SnV2Br6 [P321, No. 150] by r2SCAN+rVV10 -> enthalpy of formation -1.03 eV/atom
PdCr2O6 [P42/mnm, No. 136] by r²SCAN -> enthalpy of formation -1.60 eV/atom
Zr3Te4 [P63/m, No. 176] by r²SCAN -> enthalpy of formation -1.08 eV/atom
Ca10CoCr9O38(O2) [C2, No. 5] by r2SCAN+U -> enthalpy of formation -2.34 eV/atom
Li7Ti12CuB32Cl [R3m, No. 160] by r²SCAN -> enthalpy of formation -0.88 eV/atom
Cd11Zn4AlPTe15 [Cm, No. 8] by HSEsol -> enthalpy of formation -0.52 eV/atom
Ti3Zn2N2 [P-3m1] by r²SCAN -> enthalpy of formation -1.19 eV/atom
TiNb5C4 [C2/m, No. 12] by r²SCAN -> enthalpy of formation -0.66 eV/atom
molybdenum(VI) oxide (MoO3) [Pbcn, No. 60] by HSEsol -> enthalpy of formation -1.92 eV/atom [experiment: MoO3 (molybdite, Pnma): formation enthalpy = -745.2 kJ/mol (298.15 K)]
RhPtSb2 [Pmma, No. 51] by OFR2 -> enthalpy of formation -0.44 eV/atom
2H delafossite silver aluminate by r²SCAN -> enthalpy of formation -2.18 eV/atom
Rb2CoTe3O12 [P4332, No. 212] by r2SCAN+U -> enthalpy of formation -1.33 eV/atom
ThTeSe [P-62m, No. 189] by r2SCAN+rVV10 -> enthalpy of formation -1.79 eV/atom
RuMo2Te4 [P-1] by r2SCAN+rVV10 -> enthalpy of formation -0.36 eV/atom
Ni4As3P2 [P-6m2, No. 187] by r²SCAN -> enthalpy of formation -0.29 eV/atom
NaW4Si9P15 [P-3m1, No. 164] by r2SCAN+rVV10 -> enthalpy of formation -0.29 eV/atom
Al7TiV7BO28 [P1, No. 1] by HSE -> enthalpy of formation -2.78 eV/atom
NaMoSe2 [P-1, No. 2] by HSE06+D3 -> enthalpy of formation -0.85 eV/atom
MgAl2Te2S2 [P-3m1, No. 164] by r2SCAN+rVV10 -> enthalpy of formation -1.04 eV/atom
RbPa3O8 [R-3m, No. 166] by r2SCAN+rVV10 -> enthalpy of formation -3.65 eV/atom
Li15CuNb2O15 [C2/m] by r²SCAN -> enthalpy of formation -2.12 eV/atom
LiBaCuTe2 [Fddd] by r²SCAN -> enthalpy of formation -1.17 eV/atom
LaAlP2 [Pnma, No. 62] by r²SCAN -> enthalpy of formation -1.18 eV/atom
Ba4Mg3AsO [I4/mcm, No. 140] by r2SCAN+rVV10 -> enthalpy of formation -0.94 eV/atom
Mn2Ni3Si [P63/mmc, No. 194] by r²SCAN -> enthalpy of formation -0.44 eV/atom
Ba4La4Cu4Ti4O23 [P4/mmm, No. 123] by r²SCAN -> enthalpy of formation -2.89 eV/atom
Ra3Pb6Te2Se7 [P-31m, No. 162] by r2SCAN+rVV10 -> enthalpy of formation -1.12 eV/atom
LaBiO2Se [P4/mmm, No. 123] by r²SCAN -> enthalpy of formation -2.19 eV/atom
CsIn4As3Se2 [C2/c] by r2SCAN+rVV10 -> enthalpy of formation -0.65 eV/atom
CrSi11O25 [C2] by r²SCAN -> enthalpy of formation -2.86 eV/atom
Cs2DyLuSe2S2 [Pm, No. 6] by r2SCAN+rVV10 -> enthalpy of formation -2.07 eV/atom
Zr2WOs3 [R-3m, No. 166] by r²SCAN -> enthalpy of formation -0.38 eV/atom